| Formula | Space group | System | Functional | Remark | Surface energy [J/m2] |
|---|---|---|---|---|---|
| SrAu2 intermetallic | P6/mmm, #191 | (11-20) face, 7.2 Å thick film | WC | doubtful: it includes the strain energy of another functional's geometry | 1.04 |
| CoFe | P-6m2 | (11-20) surface, 3.6 Å film | EAM (force field) | - | 2.04 |
| TaGeSi | Fdd2 | (010) surface, 8.7 Å film | LDA | - | 2.22 |
| AgSn2 intermetallic | I4/mmm, #139 | (110) face, 11.4 Å thick film | PET-MAD-S 1.6 (machine-learned potential) | - | 0.49 |